First-principles data

## O6RuW (P21/c)
r2SCAN+rVV10 results
mean atomic volume: 11.9 Å³/atom